Calculated properties

Crystal; Symmetry; Case; Functional; Remark; Result
β-Ga2O3; C2/m; Li on Ga's site, charge -2, at a 6-fold site of Ga, Cs symmetry; r²SCAN; -; "average Li–O bond length over 3 bonds to the defect Li 2.007 Å; total magnetic moment (spin contribution) 0 Bohr magnetons"
hydroxylated m-ZrO₂(1̄11) slab with 4.5 bridge-bonded OH per nm² of surface; -; "Zr atom (in C2H6NZr; bonded to N, and to 4 O of the surface) of the adsorbed product of the step O-H* + (O)2Zr(NMe2)2* → (O)3Zr(NMe2)* + HNMe2 (earlier: Zr(NMe2)4 binds at O-H and loses NMe2 as HNMe2, then the grafted group loses NMe2 as HNMe2 to another O-H), surface coverage 0.75 nm⁻²"; HSE06 ΔSCF on r2SCAN+rVV10 geometries; "not checked against measurements; the product may have lower forms; less sure for a transition metal in a compound"; Zr 3d5/2 chemical shift relative to Zr bonded to 4 N in gaseous Zr(N(CH3)2)4 -0.25 eV
amorphous In-Ga-Zn oxide (In:Ga:Zn = 2:1:1); -; O atom (neighbours In at 2.10 Å (which has 5 O), In at 2.12 Å (5 O), In at 2.25 Å (6 O), In at 2.41 Å (6 O)), defect-free, quenched sample 5, 1 eV broadening, energy scale calibrated to ZnO's measured peak; LAK with a full core hole on r2SCAN geometries; "not checked against measurements; a learned potential made the glass"; "X-ray absorption cross-section σ at O K-edge peak 1 of 2 1.31 Mb; O K-edge absorption cross section at the 2nd of 2 peaks 0.63 Mb"
gas-phase dissociative electron attachment e⁻ + Ir(iPr-amd)(C2H4) → Ir(C2H4) + iPr-amd⁻; -; iPr-amd: N,N'-diisopropylacetamidinato; PBE0-D3(BJ)//ωB97X-D3(BJ); not checked against measurements; 0 K thermochemical limit for the reaction 1.95 eV
clean (101̄0) facet of GaN; -; etch step CF3I(g) → CF3 (on 1 Ga) + I (on 1 Ga), where the CF3 is held only through its F, with no bond from its C to the surface (CF3I breaking its C-I bond), supercell cross-section 0.99 nm²; r2SCAN+rVV10; charges from the smooth valence density; "Bader charge QB (reacting Ga, TS) 1.51 e; Bader charge QB (reacting N, TS) -1.52 e; Bader charge QB (reacting C, TS) 1.96 e; Bader charge QB (reacting I, TS) -0.38 e"
monoclinic hafnium dioxide; P2₁/c, No. 14; yttrium–vacancy defect pair (Y_Hf–V_O), 3-fold Hf-coordinated O site, mean distance 2.08 Å, total magnetic moment 1 μB for q = 0 and 0 μB for q = -1; HISS; this method missed its lab check; "E(0/1-) - E_VBM 5.19 eV; E_CBM - E(0/1-) 1.38 eV"
clean silicon (001) surface with a 2×1 reconstruction; -; reaction SiH2Cl2(g) → SiHCl2* + H* (dissociative adsorption) at neighbouring atoms of two dimers in one row (bare Si and bare Si), periodic surface cell, 2.36 nm²; transition-state theory on HSE06-D3(BJ)//r2SCAN+rVV10; "r2SCAN+rVV10 missed its lab check on barriers; the path was followed in a higher electronic state"; "log10 k (s⁻¹) for barrier crossing from the adsorbed state, 800 °C 9.8; log10 k (s⁻¹) for barrier crossing from the adsorbed state, 1000 °C 10.1"
CuAu-I Ga₀.₅Al₀.₅As; -; niobium atom occupying an aluminum lattice site (Nb_Al), atomically ordered alloy; HSE06; less sure for a partly filled d or f shell; "E(1+/0) - E_VBM 0.52 eV; E_CBM - E(1+/0) 1.33 eV"
tantalum mononitride; P6̄m2, No. 187; yttrium atom occupying a tantalum lattice site (Y_Ta), chemical-potential range limited by precipitation of the pure elements or by vacancies forming spontaneously, without other compounds as competing phases; optB86b-vdW on r2SCAN geometries; not checked against measurements; "Y impurity formation energy in the Ta-rich limit, referenced to bulk Y 1.42 eV; Y impurity formation energy in the N-rich limit, referenced to bulk Y -1.24 eV"
clean (110) GaP; -; "reaction PH2C(CH3)3(g) → PHC(CH3)3* + H* (dissociative adsorption; PHC(CH3)3 goes to the Ga atom and H to the P atom) at two bonded surface atoms (bare Ga and bare P), slab area 1.25 nm² per cell"; HSE06-D3(BJ)//r2SCAN+rVV10; its k-points omit Γ, so the gap may be too wide; "calculated E_gap (thin slab, incl. surface states, before reaction) 2.34 eV; slab HOMO energy vs. vacuum before reaction -6.03 eV; pre-reaction slab LUMO (vs. vacuum) -3.69 eV; calculated band gap Eg of the thin slab with surface states at the transition-state geometry 2.38 eV; calculated thin-slab Eg including surface states in the adsorbed-product state 2.31 eV"
Ti(C₆H₆)₂* → Ti(C₆H₆)* + C₆H₆* on C54-TiSi₂(111) (Si-terminated) with 8.8 Si/nm² preadsorbed; -; cell cross-section 1.82 nm^2; RPBE//rev-vdW-DF2; "the search may have missed a lower arrangement of the layer; DFT didn't follow the whole path"; "forward activation barrier from the adsorbed reactant 0.37 eV; transition-state energy relative to the gas-phase reactant -0.16 eV"
gaseous ZnEt(NEtMe); -; name: ethyl(ethylmethylamido)zinc; G0W0@ωB97X-D3(BJ)//ωB97X-D3(BJ); -; EB of occupied level 1 (numbered from the HOMO, degenerate levels grouped) 7.7 eV
gaseous sulfuryl chloride (SO2Cl2); -; "O atom (bonded to S; one of 2 alike), isolated, in vacuum"; CCSD(T) with a fixed core hole on r2SCAN+rVV10 geometries; -; O 1s XPS peak shift in binding energy, referenced to O with 2 bonded H neighbours in H₂O vapour -0.35 eV
ordered Hf₀.₅Zr₀.₅O₂; Pc, No. 7; fluorine–titanium defect pair (F_O–Ti_Hf), polar o-phase, (001) planes stacked Hf/Zr/Hf/Zr, q = 0, spin state S = 1/2, O site with a first shell of 2 Hf + 1 Zr at d_avg = 2.11 Å, local symmetry ~C1; PBEsol on HSE06 geometries; -; "total spin-up minus spin-down population of the F atoms 0.02 electrons; total spin-up minus spin-down population of the Hf atoms 0.01 electrons; total spin-up minus spin-down population of the O atoms 0.09 electrons; total spin-up minus spin-down population of the Ti atoms 0.83 electrons; total spin-up minus spin-down population of the Zr atoms 0.05 electrons"
gaseous ZrF(NMe2)2; -; name: bis(dimethylamido)fluorozirconium; binary-encounter-Bethe (BEB) theory on G0W0 levels//ωB97X-D3(BJ); not checked against measurements; "maximum total electron-impact ionization cross section 23.8 Å²; position of the maximum in the electron ionisation cross-section 74 eV"
shorted capacitor of tetragonal (P4mm) PbTiO3 (001) between Ru(0001) electrodes; -; 11 cation planes thick, ending in TiO2, hcp Ru strained to fit the film, abrupt single-domain model; LDA on r2SCAN+rVV10 geometries; "the same calculation in HSE06 missed its lab check; a band edge is near the Fermi level in r2SCAN+rVV10, so carriers may spill into the film; electrons in the film probably pin an interface's barrier"; "electron Schottky barrier height with polarization pointing away from the interface 0.13 eV; electron Schottky barrier height with polarization pointing toward the interface 0.01 eV; hole Schottky barrier height with polarization pointing away from the interface 1.50 eV; depth of the valence-band maximum below the electrode Fermi level (P toward the interface) 1.62 eV"
amorphous In-Ga-Zn-O (In:Ga:Zn = 1:4:1); -; "O atom (bonded to 1 In, 2 Ga and 1 Zn; to 2 Ga and 1 Zn without the defect; 3.52 Å from the defect) at an O vacancy holding two H (charge +2; as one H on metal and a hydroxyl; the missing O was bonded to 2 Ga and 1 Zn; nearest metals Ga at 1.8 Å, Ga at 1.9 Å, Zn at 2.6 Å, Ga at 2.9 Å and Ga at 3.7 Å)"; HSE06 on r2SCAN geometries; "such values missed their lab check; a learned potential made the glass; the sign means little, as η is near 1"; oxygen-17 quadrupolar coupling C_Q -4.15 MHz
amorphous In-Ga-Zn-O (In:Ga:Zn = 2:3:1); -; O atom (bonded to 2 In and 1 Ga at 1.88 to 2.14 Å), no defects, quench #4; LAK on r2SCAN geometries; "such values missed their lab check; a learned potential made the glass"; oxygen-17 quadrupolar coupling C_Q 5.88 MHz
zirconium monocarbide; Fm3̄m, No. 225; under uniaxial tension along [100], all other stress components relaxed; PBEsol; past the first instability in r2SCAN; "true tensile stress at 10% strain 27.5 GPa; true tensile stress at 12.5% strain 30.2 GPa; true tensile stress at 15% strain 32.0 GPa; true tensile stress at 17.5% strain 32.9 GPa; true tensile stress at 20% strain 33.3 GPa; true tensile stress at 22.5% strain 33.1 GPa"
gas-phase silylation NiCp(NO) + SiH4 → Ni(SiH3)(NO) + CpH; -; -; PW6B95-D3(BJ)//ωB97X-D3(BJ); "not checked against measurements; spin-contaminated"; enthalpy of reaction at 298 K 191.2 kJ/mol
CH₃CH₂OH(ads) → CH₃CH₂O(ads) + H(ads) on Ru(0001) at a CH₂CHCHCH₂ precoverage of 2.0 nm⁻²; -; cell cross-section 1.02 nm^2; harmonic transition-state theory on optB88-vdW//rev-vdW-DF2; "the same calculation in rev-vdW-DF2 missed its lab check on clean surfaces' barriers; any barrier to entering the layer is left out"; log10 of the reactive sticking probability at 300 °C, assuming no blocking by the layer -0.8
the reaction AlH(CH3)2Cl* → AlH(CH3)2* + Cl* on Al-terminated Ni2Al3(10-11); -; -; harmonic transition-state theory on optB88-vdW//rev-vdW-DF2; "the same calculation in rev-vdW-DF2 missed its lab check on barriers; an earlier saddle may be higher"; "log10 of the rate constant of the forward reaction in s⁻¹ at 200 °C 10.6; log10 of the rate constant of the forward reaction in s⁻¹ at 300 °C 10.9; log10 of the rate constant of the forward reaction in s⁻¹ at 400 °C 11.1; log10(k_rev/s⁻¹) at 300 °C, per site at unit coverages 9.3"
trinickel silicide; Pm3̄m, No. 221; silver diffusing interstitially; r²SCAN; not checked against measurements; "migration barrier in all three dimensions 1.72 eV; formation energy of the highest transition state for Ag migration, referenced to bulk Ag 7.00 eV"
bare Al(111); -; "band of the skeletal bend at C bonded to O and Ru (mixed with the skeletal bend at Ru bonded to three Al and six C; the 3rd highest in wavenumber of 3 such; one mode per cell) at the reacting site after the step Ru(dmbd)(CO)3 → Ru(dmbd)(CO)2* + CO* (dmbd = 2,3-dimethylbutadiene), 1.1 nm² cell"; r2SCAN+rVV10; "such values missed their lab check in r2SCAN+rVV10; the product may have lower forms"; harmonic vibrational wavenumber ν̃ 396 1/cm
extra Ni atom in borophosphosilicate glass at a 3:2:14 ratio of B to P to Si; -; q = +2 e, Fermi level in mid-gap, arithmetic mean over the global-minimum sites of the cells; r²SCAN; "not checked against measurements; the glass is a bond-switching model"; "solution energy relative to bulk Ni 3.18 eV; solution energy relative to an isolated Ni atom -1.41 eV"
bond cleavage in HCOOH* to yield HCOO* and H* on Mo(110) with an acetylacetonate adlayer of 2.3 ligands nm⁻²; -; 1.75 nm² cell, acac: acetylacetonate; RPBE//rev-vdW-DF2; "the layer has a lower arrangement that the search missed; any barrier to entering the layer is left out"; transition-state energy relative to the gas-phase reactant 0.61 eV
subsurface interstitial C under the Al-terminated NiAl(100) surface; -; 1.5 C atoms/nm², most stable site up to 2.15 Å deep; r2SCAN+rVV10 on rescaled rev-vdW-DF2 geometries; "the same calculation in rev-vdW-DF2 missed its lab check on pure metals; the clean slab may be magnetic; a host atom moved far off its site; metastable, as a structure with a displaced host atom lies lower"; energy change on absorbing C from CH₄(g) and releasing 2 H₂(g) (negative if energetically favourable) 3.62 eV
Rh(111) with no preadsorbed species; -; "band of the skeletal bend at Mo bonded to five F and three Rh (mixed with the skeletal bend at Rh bonded to F and 9 Rh; skeletal bend at Rh bonded to F, Mo and 9 Rh; the lower in wavenumber of 2 such; one mode per cell) at the reacting site after the step MoF6 → MoF5* + F*, supercell cross-section 1.0 nm²"; PBEsol; "not checked against measurements; the product may have lower forms"; IR intensity per cell with the field normal to the surface 0.0 km/mol
isolated Al₂O₃(010) slab of 9 cation layers built from the θ phase (C2/m); -; Miller indices referred to a 11.8 × 2.9 × 5.6 Å cell, clean surface; LDA on r2SCAN+rVV10 geometries; not checked against measurements; "surface energy γ (mean of both faces) 2.02 J/m^2; energy relative to the bulk α (corundum, R3̄c) phase 575.4 meV per cation"
gaseous HfCp(OH)3; -; name: (cyclopentadienyl)trihydroxohafnium; binary-encounter-Bethe (BEB) theory on G0W0 levels//ωB97X-D3(BJ); not checked against measurements; "electron-impact ionisation rate coefficient for Maxwellian electrons at kT = 2 eV 6.5e-16 m³/s; electron-impact ionisation rate coefficient for Maxwellian electrons at kT = 3 eV 4.9e-15 m³/s; electron-impact ionisation rate coefficient for Maxwellian electrons at kT = 5 eV 3.1e-14 m³/s; electron-impact ionisation rate coefficient for Maxwellian electrons at kT = 10 eV 1.6e-13 m³/s"
tantalum diboride; P6/mmm, No. 191; platinum atom occupying a tantalum lattice site (Pt_Ta); r²SCAN; "not checked against measurements; the ideal crystal is unstable in this method"; solution energy of Pt relative to bulk Pt and bulk Ta 3.27 eV
bromine-modified germanium (100) (starting surface: clean, p(2×2) asymmetric dimers, amount added: 6.3 atoms/nm²); -; recoil ejection of Br from the surface, PKA: outermost Br with 1 Br–Ge bond to the surface, direction: outward normal, cell: 1.28 nm², temperature: 0 K; r2SCAN molecular dynamics; "this method missed its lab check on differences between elements' cohesive energies; from the kinematics of one elastic head-on hit from behind, so not a sputtering threshold"; "incident He ion energy Ei at which T_max reaches the recoil threshold 20.6 eV; incident Ne ion energy Ei at which T_max reaches the recoil threshold 5.83 eV; incident Ar ion energy Ei at which T_max reaches the recoil threshold 4.22 eV; incident Kr ion energy Ei at which T_max reaches the recoil threshold 3.75 eV; incident Xe ion energy Ei at which T_max reaches the recoil threshold 3.99 eV; electron beam energy at the knock-on threshold 122 keV"